First-principles data

formula, symmetry, system, theory, remark, result
amorphous InGaZnO4 (cooled at 3 K/ps), -, "In atom (neighbours O at 2.05, 2.16, 2.18, 2.27 and 2.32 Å; H at 2.02 Å; nearest metal Ga at 3.06 Å; 2.02 Å from the defect) at interstitial H (charge 0; as H on metal; nearest metals In at 2.0 Å, Ga at 2.1 Å, Ga at 2.7 Å, Ga at 2.7 Å and In at 2.8 Å)", LAK on r2SCAN geometries, a learned potential made the glass; the structure isn't a minimum in HSE06; the isotropic part lacks core polarization; this form is never the stable one in HSE06, ¹¹⁵In hyperfine tensor average (Axx + Ayy + Azz)/3 -197 MHz; ¹¹⁵In hyperfine interaction along the principal axis of weakest coupling -165 MHz; ¹¹⁵In HFCC (intermediate-magnitude principal component) -210 MHz; ¹¹⁵In A-tensor principal value (largest by absolute value) -214 MHz
hydroxylated anatase TiO2(001) carrying 4.7 singly coordinated OH per nm², -, "etch step HCl(g) → Cl (on 1 Ti) + H (on 1 O) (HCl splitting its H-Cl bond, starting over Ti and O), surface area of 1.28 nm² per cell", transition-state theory on RPBE//r2SCAN+rVV10, not checked against measurements, "log10 of the pseudo-first-order rate constant in s⁻¹ per free site, from the gas at 1 Torr and 25 °C -4.2; log10 of the pseudo-first-order rate constant in s⁻¹ per free site, from the gas at 1 Torr and 250 °C -1.1; log10 of the pseudo-first-order rate constant in s⁻¹ per free site, from the gas at 1 Torr and 600 °C 0.6"
bare (001) surface of monoclinic ZrO2, -, "etch step *Zr + *OH + HF(g) → *Zr-F + H2O(g) (HF turning OH into H2O; once the site has reacted with 1 HF), surface area of 1.07 nm² per cell", rev-vdW-DF2//r2SCAN+rVV10, "not checked against measurements; a better way to the gas may need less; the surface is metastable, as it has a lower form", product desorption energy 1.62 eV
SiFI2 adsorbed at the Ru/Si-terminated (110) face of CsCl-type RuSi, -, -, optB88-vdW//rev-vdW-DF2, the same calculation in rev-vdW-DF2 missed its lab check, "E_f (vs. HF(g), SiH4(g), HI(g), H2(g)) -4.75 eV"
gas-phase dissociative electron attachment e⁻ + RuEt(CO) → RuEt⁻ + CO, -, -, B2GP-PLYP-D3(BJ)//ωB97X-D3(BJ), not checked against measurements, reaction threshold energy from thermochemistry at 0 K 2.03 eV
gas-phase ion-pair formation e⁻ + SiH2(NMe2)2 → SiH(NMe2)2⁺ + H⁻ + e⁻, -, -, r2SCAN-D4//ωB97X-D3(BJ), not checked against measurements, reaction threshold energy from thermochemistry at 0 K 8.55 eV
gaseous Rh(CO)(PMe3)⁻, -, "singlet, anion of: carbonyl(trimethylphosphine)rhodium", ωB97X-D3(BJ), -, r(Rh-C) (center to ligand) 1.812 Å; d(Rh–P) 2.171 Å; C-Rh-P bond angle 121 deg
diamond cubic Si, Fd-3m, "B–Zn defect pair (BSi–ZnSi), total spin moment of 0 μB in the -1 charge state and 1 μB in the -2 charge state", HISS, the pair isn't bound at some charges; this method missed its lab check, (−1/−2) double acceptor level above the valence band 1.08 eV; (−1/−2) double acceptor level below the conduction band 0.34 eV
pristine monoclinic HfO2(-111), -, "Si atom (in F3Si; bonded to 3 F, and to O of the surface) of reacted SiF4 (split into F3Si (on Hf and O) and F (on Hf)), adsorbate coverage of 0.76 per nm²", r2SCAN ΔSCF on r2SCAN+rVV10 geometries, not checked against measurements; other products may be lower, "Si 2p3/2 binding energy shift relative to Si bonded to 4 F in gas-phase SiF4 -2.17 eV; initial-state component of the Si 2p3/2 binding energy shift with respect to Si coordinated by 4 F atoms in gaseous SiF4 -0.37 eV; Si 2p3/2 BE shift due to final-state effects, referenced to Si with 4 bonded F neighbors in SiF4 vapor -1.80 eV"
O-loss channel forming LaCl⁻ in DEA to gaseous LaOCl, -, -, PBE0-D3(BJ)//ωB97X-D3(BJ), not checked against measurements, reaction threshold energy from thermochemistry at 0 K 6.53 eV
MnCl⁺ → Mn⁺ + Cl in the gas phase, -, -, ωB97M-V//ωB97X-D3(BJ), not checked against measurements, ΔE of dissociation at 0 K 3.13 eV
gas-phase reaction TaCl4 → TaCl3 + Cl, -, -, a collision-limit estimate on ωB97M(2)//PBE0-D3(BJ) with Lindemann falloff, not checked against measurements; a ground state's spin is unsure, log10 of the upper limit to the rate constant in s⁻¹ at 300 °C in 100 Pa of N2 -22.0
Cl on O's site in amorphous Ga2O3, -, "at an O site originally bonded to Ga at 1.83 Å, Ga at 1.91 Å, Ga at 1.92 Å", HSE06, a learned potential made the glass; not checked against measurements; one site in one model, "reaction energy for filling the oxygen vacancy with ½Cl2 (charge state 0 → +1, Fermi level at the CBM, negative if favorable) -0.94 eV; reaction energy for filling the oxygen vacancy with ½Cl2 (charge state +2 → +1, Fermi level at the CBM, negative if favorable) -2.29 eV"
hydroxylated (0001) surface of α-Al2O3 with a bridging OH density of 15.3 nm⁻², -, "reaction O-H* + O-AlEt2* → (O)2AlEt* + C2H6 (later ligand exchange; following O-H* + AlEt3 → O-AlEt2* + C2H6; the grafted Al is bonded to one O and one OH of the surface), A = 1.37 nm² per surface cell", ωB97M-V//r2SCAN+rVV10, r2SCAN+rVV10 missed its lab check on barriers, activation barrier 0.87 eV; activation energy of the reverse reaction starting from the adsorbed products 2.17 eV
4H-CSi, -, "F–N defect pair (FC–NC), 4H polytype, charge +1, spin 1/2, on the hexagonal site of C and the quasi-cubic site of C, about C1 symmetry, nucleus: F with 1 Si at 1.61 Å, part of the defect, 2.24 Å from the atom with the most spin", PBEsol on HSE06 geometries, this charge is never the stable one, local spin population from Voronoi analysis 0.047 electrons
gas-phase ion-pair formation e⁻ + TiCp2Cl2 → TiCp2Cl⁺ + Cl⁻ + e⁻, -, -, ωB97M-V//ωB97X-D3(BJ), not checked against measurements, reaction threshold energy from thermochemistry at 0 K 6.27 eV
non-crystalline In–Ga–Zn oxide with [In]:[Ga]:[Zn] = 2:1:2, -, "O atom (bonded to 2 In and 2 Zn; 3.09 Å from the defect) at interstitial H (charge +1; as a hydroxyl; nearest metals In at 2.5 Å, Zn at 2.7 Å, In at 2.8 Å, Ga at 2.9 Å and In at 3.1 Å)", r²SCAN, "not checked against measurements; a learned potential made the glass; without the cell's charged background, about 0.2 eV higher per unit of positive charge; with the core hole its sign may differ", initial-state O 1s binding energy relative to the average for oxygen in the defect-free film 0.65 eV; initial-state ΔBE(O 1s) vs. the same atom without the defect 0.06 eV
In2S3 analogue of monolayer α-In2Se3, -, "at -4% biaxial strain, in a form with sixfold metals and the middle anion moved towards a lower metal, on the polar form's lattice", r²SCAN, not checked against measurements, energy difference ΔE with respect to the polar phase -97.13 meV per 5-atom cell
CuInY, P-62m, r2SCAN-optimized geometry, r2SCAN + SOC + Boltzmann transport with a constant mean free path, the same calculation in r2SCAN missed its lab check; so anisotropic that a polycrystal's value can lie far from the mean, "295 K Hall concentration (unsigned, from the mean Hall coefficient) 0.894 ×10²² cm⁻³; Hall mobility μH at 295 K per nanometer of mean free path 3.56 cm²/(V s)"
wurtzite GaN, P63mc, "Au interstitial (Au_i), ground-state configuration in each charge state", r²SCAN, one charge would lose its carrier to a band; not checked against measurements, (+2/+1) double donor level above the valence band -0.41 eV; linear pressure coefficient of ε(+2/+1) − E_VBM -11 meV/GPa; linear pressure coefficient of E_CBM − ε(+2/+1) 47 meV/GPa
gas-phase reaction MoOCl4 + Si(NH2)(OSiH3)3 → MoO(NHSi(OSiH3)3)Cl3 + HCl, -, second reactant: a molecular model of an amino group on oxide; surface modeled: silicon oxynitride, transition-state theory with Eckart tunneling on ωB97M-V//ωB97X-D3(BJ), not checked against measurements, log10 of the reaction efficiency k/k_coll at 100 °C in the high-pressure limit -10.1; log10 of the reaction efficiency k/k_coll at 200 °C in the high-pressure limit -9.6; log10 of the reaction efficiency k/k_coll at 300 °C in the high-pressure limit -9.3; log10 of the reaction efficiency k/k_coll at 400 °C in the high-pressure limit -9.0
gas-phase reaction GaH2(NEt2) → GaH2(NHEt) + C2H4, -, -, ωB97M-V//PBE0-D3(BJ), not checked against measurements, "heat of reaction at 298 K (ΔH, negative if exothermic) 72.3 kJ mol⁻¹; Gibbs free energy of reaction at 298 K and 1 bar 22 kJ mol⁻¹; Gibbs free energy of reaction at 500 K and 1 bar -13 kJ mol⁻¹; Gibbs free energy of reaction at 700 K and 1 bar -48 kJ mol⁻¹"
PCl3 adsorbed on the bare (110) facet of Mo, -, "coverage 0.89 per nm², reacted: split into P (on Mo) and 3 × Cl (on Mo), 3 P-Cl bonds opened", rev-vdW-DF2, the same calculation in r2SCAN+rVV10 missed its lab check, "energy of reactive adsorption from the gas phase, negative for exothermic adsorption -8.16 eV"
the reaction CH3N(C)CH2CN(CH2)CH3* + O* → CH3N(C)CH2CN(CH)CH3* + OH* on Ni(111), -, -, rev-vdW-DF2, this method missed its lab check, barrier height from the separately adsorbed reactants 1.28 eV
reaction cyclo[CH(O)CHCHCHCH]* → (Cp)* + O* on Rh(111) precovered with 9.9 O per nm², -, in-plane cell area 1.01 nm², harmonic transition-state theory on r2SCAN+rVV10//rev-vdW-DF2, "the same calculation in rev-vdW-DF2 missed its lab check on clean surfaces' barriers; the layer rearranges into a higher form than its reference, and a lower one may exist; the search may have missed a lower arrangement of the layer; the slab's lower magnetic state isn't used", "log10(k1/s⁻¹), forward step, T = 200 °C 0.3; log10(k1/s⁻¹), forward step, T = 300 °C 2.7; log10(k1/s⁻¹), forward step, T = 400 °C 4.4; log10 of the site-normalized backward rate constant in s⁻¹ at unit coverages, 300 °C -1.5"
"bare Ru(0001) versus methylated amorphous SiO2 (a model of SiOCH), with 2.8 Si-CH3 and 1.4 OH per nm²", -, "initial uptake of bis(ethylcyclopentadienyl)ruthenium after the inhibitor butylphosphonic acid (100 Pa; a full layer wherever it stays), precursor at 10 Pa", transition-state theory on r2SCAN+rVV10 (no better than guessing on published processes), "this method missed its lab check on sticking probabilities; first steps on ideal surfaces, not a film's selectivity; one patch of a glass that a learned potential made; the slab may have a lower form; this approach missed its lab check on selectivity; uptake on Ru(0001) may be too low", base-10 logarithm of the uptake rate on Ru(0001) relative to SiOCH at 150 °C -66.1; base-10 logarithm of the uptake rate on Ru(0001) relative to SiOCH at 250 °C -53.6
dissociation of an isolated SnF3(NH2) molecule into SnF2(NH2) and F⁻ upon capture of a free electron, -, -, CCSD(T)//ωB97X-D3(BJ), not checked against measurements, reaction threshold energy from thermochemistry at 0 K 1.43 eV
HfSiO4, I41/amd, "N on O's site next to interstitial H, charge -1, spin 1/2, about C1 symmetry", r2SCAN on HSE06 geometries, this charge is never the stable one, integrated spin density summed over all H sites 0.01 electrons; integrated spin density summed over all Hf sites 0.72 electrons; integrated spin density summed over all N sites 0.00 electrons; integrated spin density summed over all O sites 0.23 electrons; integrated spin density summed over all Si sites 0.04 electrons
AbA-BcB-CaC-AbA stacked 4-layer MoSe2, -, "stacking listed bottom to top, anions in uppercase, under an out-of-plane electric field D/ε0, positive pointing up, fixed atomic positions", rev-vdW-DF2, not checked against measurements, "αzz/ε_0 (out-of-plane electronic polarizability per area, from the slope of potential step vs. field) 22.82 Å"
reaction Sc(Me-amd)2* → Sc(CH3NC(CH3)NCH2)(Me-amd)* + H* on Al/Sc-terminated Al3Sc(111), -, "Me-amd: N,N'-dimethylacetamidinate", rev-vdW-DF2, this method puts whole depositions too far uphill, reaction energy with each species adsorbed separately -0.01 eV
gas-phase dissociation ZrF4(PMe3) → ZrF4 + PMe3, -, -, ωB97M-V//ωB97X-D3(BJ), not checked against measurements, bond dissociation energy (BDE) at 0 K 0.83 eV
"initially bare TiN(111), ending in Ti, after replacing 1.1 N per nm² by 3 Cl each", -, surface area of 0.93 nm² per cell, RPBE//r2SCAN+rVV10, its electronic state is in doubt, φ 4.12 eV; work function change upon surface modification -0.23 eV